At the r²SCAN + a Boltzmann size-effect model level, Lu₂Ni₂Al (Immm) (single-crystalline, (111) top surface, I ∥ [1-10], specularity parameter p = 0 at all surfaces) (remark: not checked against measurements; its bulk resistivity comes from a calculation that missed its lab check) shows a line resistivity at 295 K (5 nm CD, aspect ratio 1) of 79.4 uOhm cm, a line resistivity at 295 K (10 nm CD, aspect ratio 1) of 54.7 uOhm cm and a line resistivity at 295 K (20 nm CD, aspect ratio 1) of 42.5 uOhm cm.
According to binary-encounter-Bethe (BEB) theory on Hartree-Fock orbitals with an ωB97M-V threshold, gaseous SnF3(OH) (name: trifluoro(hydroxo)tin) (remark: this method missed its lab check) has a maximum total ionisation cross section by electron impact of 7.07 Å².
At the HSE06-D3(BJ)//r²SCAN+rVV10 level, the reaction Cu(PEt3)2* + 2 Cl* → Cu vacancy + CuCl2(PEt3)2(g) at a top Cu atom (originally bonded to 4 Cl) on CuCl₂ surface with (001) orientation (simulation cell with a 1.67 nm² cross-section parallel to the surface) (remark: not checked against measurements; a lower magnetic state may exist; a state may be metastable; a structure isn't fully relaxed; another spin state is close in energy; includes a change of distant moments; its electronic state is in doubt) shows a desorption energy (E_des) of the etch product of 2.46 eV.
At the ωB97X-D3(BJ) level, the gas-phase protolysis Ru(NH2)2F3 + NH3 → Ru(NH2)3F2 + HF shows a reaction entropy ΔSr (298 K, 1 bar) of 5.1 J/(mol K) and a ΔZPE of reaction of -8.9 kJ mol⁻¹.
At the binary-encounter-Bethe (BEB) theory on G0W0 levels//ωB97X-D3(BJ) level, gaseous SiHMe(OEt) (name: ethoxohydrido(methyl)silicon) (remark: not checked against measurements) shows an electron energy E_max at peak ionization cross section of 72 eV.
At the DFT (r2SCAN) level, Si segregated to the coincidence interface between Ir(111) and N-terminated wurtzite AlN(000-1) (one solute atom per 0.77 nm², with AlN strained 1% and 1% to fit a 4:3 surface-cell match at 30° rotation) (remark: not checked against measurements; an idealized interface, with no sites tried inside the AlN; the fracture surfaces are metastable) shows a ΔE_seg^s, bulk Ir substitutional site → Ir fracture surface (negative if segregation is favored) of -1.61 eV.
According to r²SCAN with half a core hole, the O atom (of those within 4 Å) whose 1s level changes most at an O vacancy (charge +2) in indium zinc oxide (amorphous, 1 In per 1 Zn) (remark: such values missed their lab check; a learned potential made the glass; some sites aren't minima in HSE06; some sites include a lasting rearrangement of the glass) has an O K-edge absorption onset averaged over the 8 sites bonded to 3 In and 1 Zn (0.25 Mb threshold, 1 eV broadening, calibrated to the measured ZnO peak) of 531.21 eV, an O K-edge absorption onset averaged over the 6 sites bonded to 1 In and 3 Zn (0.25 Mb threshold, 1 eV broadening, calibrated to the measured ZnO peak) of 531.44 eV, an O K-edge XAS centroid (528–548 eV, 1 eV broadening, calibrated to the measured ZnO peak, averaged over 32 sites) of 538.38 eV, a normalized first moment of the O K-edge XAS over 528–548 eV (1 eV broadening, energy axis aligned to the experimental ZnO peak, lowest of 32 sites) of 537.62 eV, a highest O K-edge XAS centroid among 32 sites (528–548 eV window, 1 eV broadening, aligned to the experimental peak of ZnO) of 539.03 eV and a site-to-site scatter of the normalized first moment of the O K-edge absorption spectrum (1σ, 32 sites) of 0.33 eV.
According to HISS, an intact Al–O bond near the interface of amorphous Al₂O₃ on a β-Ga₂O₃(-201) substrate (1.1 Å into the amorphous Al2O3 from interface 2, total charge 0, reaction: Al-O + H2 → Al-H + H-O) (remark: one path at one site in one model; not checked against measurements) has an energy of the reaction-path starting point relative to the neutral site and H₂ at infinite separation of 0.40 eV, an apparent activation energy relative to the separated neutral site and gas-phase H₂ of 1.60 eV and a ΔEFS vs. neutral site + H₂(g) of 1.50 eV.
At the ωB97M-V/C-PCM//B3LYP-D4 level, the Si(SiH₃)₃-H + H₂O₂ reaction (aqueous Si-H oxidation, cluster model of Si) (1 further explicit water, etchant at 1 mol/L, an alternative to the lowest path found, one-step oxidation) (remark: this method missed its lab check; a closed shell was kept, though an open one is lower; probably too high, as this functional overestimates saddles with a long O-O bond) shows a maximum Gibbs energy rise from the reactants or any minimum to a later transition state at 25 °C of 192.7 kJ mol⁻¹.
At the HSE06 on r²SCAN geometries level, an O atom (bonded to 1 In and 2 Ga; 3.01 Å from the defect) at an O vacancy (charge 0; the missing O was bonded to 1 In and 2 Ga; nearest metals In at 1.7 Å, Ga at 1.8 Å, Ga at 2.8 Å, Ga at 3.1 Å and In at 3.3 Å) in indium gallium oxide (amorphous, 1 In per 2 Ga) (remark: such values missed their lab check; a learned potential made the glass; includes a lasting rearrangement of the glass) shows a nuclear quadrupole coupling constant C_Q of ¹⁷O of 5.94 MHz.
At the DFT (r2SCAN) level, a Ca interstitial defect (Caᵢ) in diamond cubic Si (total magnetization (μB): 0 for q = +2, 1 for q = +1) (remark: depends on the cell's size; from an extrapolated curve; such values missed their lab check) shows a lattice relaxation energy in charge state +1, starting from the relaxed structure of charge state +2 of 0.01 eV and a mean number of phonons emitted (Huang–Rhys factor) on relaxing in charge state +1 from the charge +2 geometry of 0.48.
At the DFT (r2SCAN) level, a Zn atom (neighbours O at 1.88, 1.90 and 1.93 Å; nearest metal Zn at 2.95 Å; 2.45 Å from the defect) at an O vacancy (charge +2; the missing O was bonded to 4 Zn; nearest metals Zn at 1.9 Å, Zn at 2.1 Å, Zn at 2.4 Å, Zn at 2.9 Å and Zn at 2.9 Å) in indium zinc oxide (amorphous, 1 In per 3 Zn) (remark: such values missed their lab check; a learned potential made the glass) shows a ⁶⁷Zn quadrupolar coupling constant C_Q of 51.9 MHz and an asymmetry parameter of the nuclear quadrupole interaction of 0.33.
At the DFT (PBEsol) level, the step running along the [011] direction on the (100) facet of Ni (Fm-3m) (no reconstruction, monolayer-high, from the (7 -1 1) vicinal surface with 8.6 Å wide terraces) (remark: the same calculation in r2SCAN+rVV10 missed its lab check) shows a step energy per repeat unit along the edge of 208 meV and a step formation energy β per unit length of 84.8 meV/Å.
According to DFT (r2SCAN), the C–vacancy complex (C_Si–v_O) in low quartz (SiO₂) (net spin moment: 1 μB for charge +1, 0 μB for charge 0, metastable defect configuration for charge +1) (remark: one charge is never the lowest (negative U)) has an offset ΔQ of the potential energy curve minima for charge states +1 and 0 of 10.83 amu^½ Å and a peak atomic displacement for the +1/0 charge-state pair of 0.99 Å.
At the DFT (r2SCAN) level, C on Ge's site next to interstitial F in diamond-cubic Ge (Fd-3m) (at the measured lattice, charge -1, C2v symmetry, local vibrational mode: the 3rd highest of 3) (remark: the cell may be too small) shows a kinetic energy distribution (KED) fraction for the C atom in the defect of 0.94 and a displacement angle θ relative to ⟨110⟩ (defect C) of 0 °.
At the DFT (r2SCAN) level, F-43m AlAs containing 6.8×10²⁰ cm⁻³ of Te_As defects (3.12% of As sites) (periodic dopants in the neutral charge state, lattice vectors of the r2SCAN-relaxed undoped host, spin-orbit effects omitted) (remark: not checked against measurements) shows a M_rms·V_cell for dopant scattering of electrons (q = 1.11 Å⁻¹, states 0.00 eV from Ec) of 73 eV Å³.
At the PBEsol on rescaled r²SCAN geometries level, brittle cleavage along a (100) sheet of P solutes occupying Mo lattice sites in Mo (Im-3m) (P coverage 2.52 atoms nm⁻² or 1 per 4 primitive 1×1 cells, no net cell charge, cleavage through a 1.58 Å interlayer gap) (remark: not checked against measurements; may be of another magnetic state) shows an ideal work of separation to form two relaxed surfaces of 6.27 J/m^2.
According to LAK on r²SCAN geometries, cubic BN (F-43m) containing 1.3×10²¹ cm⁻³ substitutional Mg on B sites (1.56% site fraction) (periodic dopants in the neutral charge state, lattice vectors of the r2SCAN-relaxed undoped host, spin-orbit effects omitted) (remark: not checked against measurements; its carriers are neither clearly free nor bound) has an energy shift of the bottom of the conduction band on doping, with the cores of the host atoms lined up of 0.015 eV, a Bloch character retained by the conduction band edge of 98 %, a projection of the CBM state onto Mg of 1.1 % and a conduction band edge spin splitting (minority minus majority) of 0.001 eV.
At the r²SCAN+rVV10 level, the etch step *TaBr4 + *Br → TaBr5(g) (the Ta is an adatom, and takes Br from the terrace) on (110) surface of tantalum carrying 0.8 Br per nm² on the terrace (simulation cell with a 1.23 nm² cross-section parallel to the surface) shows a zero-point energy correction to the reaction energy, products separated of -0.02 eV.
At the ωB97M-V//ωB97X-D3(BJ) level, gaseous CoCp(PMe3) (name: (cyclopentadienyl)(trimethylphosphine)cobalt) shows a spin multiplicity of the lowest electronic state of 3.
According to RPBE on rescaled r²SCAN geometries (VASP), Sc vacancy at an APB lying on the (111) plane in Al₃Sc (Pm-3m) (displacement vector 1/2[1-10], relative to its bulk site) (remark: not checked against measurements) has a site energy at 1.2 Å from the fault center with 11 Al and 1 Sc neighbors of 0.072 eV and an E_seg (3.5 Å from the fault midplane, coordinated by 12 Al) of 0.042 eV.
According to DFT (r2SCAN), Ge migration by the vacancy mechanism in RuTi (Pm-3m) (on Ti's site, paired with a vacancy of Ti, rich limits set by the pure elements or spontaneous vacancies, ignoring other compounds) (remark: this method missed its lab check; an upper bound; diffusion in real samples may be far faster) has a Q with thermal equilibrium vacancies (Ru-rich limit) of 4.84 eV and a Q with thermal equilibrium vacancies (Ti-rich limit) of 6.54 eV.
According to BEEF-vdW on rev-vdW-DF2 geometries, an ordered monolayer of the alkyne C10H18 (R-C≡CH → RCC* + ½ H2, R = octyl) on pristine RuAl(110) (packing density 3.19 molecules/nm², 2 per supercell) (remark: not checked against measurements; r2SCAN+rVV10's magnetism here may be an artefact) has a reaction energy per molecule relative to the uncoated surface and gas-phase molecules (negative = favorable) of -2.05 eV and a bare-surface work function Φ0 of 4.91 eV.
At the RPBE ΔSCF on r²SCAN+rVV10 geometries level, an O atom (in C5MoO5; bonded to C; O-C 1.14 Å) of reacted Mo(CO)6 (split into C5MoO5 (on Pd) and CO (on Pd)) on bare Pd(111) slab (at a coverage of 0.95/nm²) (remark: not checked against measurements; other products may be lower; a charge-transfer final state, so the main line may lie higher) shows an O 1s XPS chemical shift (work function of the adsorbate-free surface added) from O bound to C in gas-phase molybdenum hexacarbonyl of -2.35 eV.